Calculated properties

crystal; case; method; remark; vacancy binding energy, Eb, with a neighbouring Ti vacancy (positive if attractive) [eV]; energy barrier for hopping into an adjacent Ti vacancy [eV]
Pd on Ti's site in amorphous Ru50Ti50; mean over sites; DFT (r2SCAN); "not checked against measurements; a learned potential made the glass; only 1 site gave a value; sites were chosen for an easy hop of the host's atom"; 0.13; 1.01
substitutional La on the Ti site in amorphous Ti₃₅Al₁₅N₅₀; arithmetic mean over sites; DFT (r2SCAN); "not checked against measurements; a learned potential made the glass; only 1 site gave a value; sites were chosen for an easy hop of the host's atom"; 1.96; 0.41